DFT results

SevenNet-l3i5+D3(BJ) (machine-learned potential) run on AgO2Sb (P4mm, No. 99) finished: C11 = 59.46 GPa, C12 = 96.38 GPa, C13 = 42.89 GPa, C33 = 91.24 GPa, C44 = 6.78 GPa
MACE-MPA-0+D3(BJ) (machine-learned potential) run on magnesium metatitanate (P4mm, No. 99) (remark: doubtful: the cell is unstable against strain in DFT) finished: C11 = 172.3 GPa, C12 = 40.15 GPa, C13 = 42.42 GPa, C33 = 96.86 GPa, C44 = -85.07 GPa
PBEsol run on Nb2O8Sr3 (R-3m, No. 166) (remark: doubtful: the cell is unstable against strain in DFT) finished: C11 = 103.2 GPa, C12 = 46.80 GPa, C13 = 73.89 GPa, C33 = 221.2 GPa, C44 = -18.05 GPa
MACE-MPA-0 (machine-learned potential) run on Li5BiO (F-43m) finished: C11 = 51.21 GPa, C12 = 11.30 GPa, C44 = -6.41 GPa
PET-OMat-S (machine-learned potential) run on Au2In3Pd (R3m, No. 160) finished: C11 = 69.49 GPa, C12 = 69.97 GPa, C13 = 63.07 GPa, C33 = 69.28 GPa, C44 = -7.42 GPa
GFN1-xTB (tight binding) run on bcc titanium (remark: doubtful: the cell is unstable against strain in DFT) finished: C11 = 108.1 GPa, C12 = 151.4 GPa, C44 = 93.56 GPa
MACE-MPA-0 (machine-learned potential) run on platinum monogermanide (F-43m, No. 216), under 4 GPa pressure finished: C11 = 124.8 GPa, C12 = 120.0 GPa, C44 = -4.26 GPa
PET-MAD-S 1.6 (machine-learned potential) run on Ag5V4 (I4/mmm, No. 139) finished: C11 = 116.5 GPa, C12 = 126.8 GPa, C13 = 95.92 GPa, C33 = 164.7 GPa, C44 = 69.87 GPa
PET-OMat-S (machine-learned potential) run on AlCuRu (F-43m, No. 216) finished: C11 = 113.3 GPa, C12 = 126.2 GPa, C44 = -13.85 GPa
PET-OMat-S (machine-learned potential) run on C2FeLiO6 (R32, No. 155) finished: C11 = 129.5 GPa, C12 = 47.13 GPa, C13 = 17.91 GPa, C33 = 121.4 GPa, C44 = -3.97 GPa
PBEsol run on Hf3Sn (Fm-3m, No. 225) (remark: doubtful: the cell is unstable against strain in DFT) finished: C11 = 102.2 GPa, C12 = 124.0 GPa, C44 = 54.46 GPa
AM05 run on arsenic(III) oxide (P-3m1, No. 164) finished: C11 = 189.7 GPa, C12 = 138.4 GPa, C13 = 125.5 GPa, C33 = 170.9 GPa, C44 = 13.40 GPa
LDA run on C2TaV (P6_3mc, No. 186) (remark: doubtful: the cell is unstable against strain in DFT) finished: C11 = 303.5 GPa, C12 = 331.3 GPa, C13 = 132.1 GPa, C33 = 389.2 GPa, C44 = 99.83 GPa
PET-OMAD-S (machine-learned potential) run on COVW (P3m1, No. 156) finished: C11 = 226.7 GPa, C12 = 205.2 GPa, C13 = 246.7 GPa, C33 = 402.3 GPa, C44 = -59.22 GPa
PET-OMAD-S (machine-learned potential) run on MgAgInSn (F-43m) finished: C11 = 44.40 GPa, C12 = 62.09 GPa, C44 = 7.50 GPa
PET-MAD-S 1.6 (machine-learned potential) run on platinum silicide (P2_13, No. 198) (remark: doubtful: the cell is unstable against strain in DFT) finished: C11 = -131.0 GPa, C12 = 319.4 GPa, C44 = -37.04 GPa